Simulation summary

When the H + Os system (two neutral atoms in free space) (energetically lowest electronic state obtained) is calculated with scalar-relativistic r2SCAN, the energy of the next electron configuration found above the lowest (0.35 Å apart) is 0.17 eV, the energy of the next electron configuration found above the lowest (0.4 Å apart) is 0.14 eV, the energy of the next electron configuration found above the lowest (0.45 Å apart) is 0.13 eV, the energy of the next electron configuration found above the lowest (0.5 Å apart) is 0.11 eV, the energy of the next electron configuration found above the lowest (0.6 Å apart) is 0.07 eV and the energy of the next electron configuration found above the lowest (0.7 Å apart) is 0.02 eV.
When Alᵢ in cubic BAs (charge +1, defect conc. 1E20 cm-3, w/o free-carrier scattering) is calculated with HSE06 (partly with r2SCAN force constants) + T-matrix and Boltzmann transport (remark: the same calculation in r2SCAN missed its lab check on dopants that give free carriers; rough, as its electronic state depends on the k-points; the force constants are rough), the reduction of the lattice thermal conductivity at 300 K is 92 % and the added thermal resistivity at 300 K is 6.9 m K/kW.